DFT results

SCAN+rVV10 run on Hf2PdCu (space group P4/mmm) finished: calculated E_gap = 0.0 eV
HSE06 run on Nb5Ru (space group P4/mmm), neutral Ru vacancy, 24-atom cell, Nb-rich (remark: doubtful: it includes the strain energy of another functional's geometry) finished: E_f = 2.4 eV
HSE06 run on Na3BrI2 (space group I4/mmm), (110) surface, 12.6 Å film finished: electron affinity = 1.9 eV
HISS run on NbW₃ (space group Fm3̄m) finished: density of electronic states g(E) within roughly 0.4 eV on either side of the Fermi level = 0.324 states/eV per atom
HSE06 run on VNiGa(110) surface (space group I4mm), 7.5 Å thin film finished: density of electronic states g(E) within roughly 0.2 eV on either side of the Fermi level = 0.562 states/eV per atom
LDA run on KTlO₂ (space group R3̄m), substitutional gallium impurity at the thallium site (Ga_{Tl}), 1/13 substitution (remark: doubtful: it includes the strain energy of another functional's geometry) finished: substitution energy = -2.4 eV
r²SCAN run on Ti₁₂AgZn₃ (space group P4/mmm), substitutional tin impurity at the zinc site (Sn_{Zn}) (site 2 of 2), 1/6 substitution finished: density of electronic states g(E) within roughly 0.4 eV on either side of the Fermi level = 1.204 states/eV per atom
PBEsol+SOC run on CoPt₃Ni₂ (space group Cmmm) finished: calculated E_gap = 0.0 eV
PBEsol run on Hf₅TiN₅(100) surface (space group C2/m), 4.7 Å thin film finished: work function Φ = 3.4 eV
HSE06 run on MgZnSi₂O₆(001) surface (space group C2/c), 5.0 Å thin film finished: calculated lowest direct band-gap energy E_dir = 4.562 eV
HSE12 run on SrCdAsI (space group R3̄m), two-dimensional structure, 2-layer stack finished: electron affinity = 4.4 eV
r²SCAN run on In₂Se(001) surface (space group Cmcm), 12.0 Å thin film (remark: doubtful) finished: work function Φ = 4.1 eV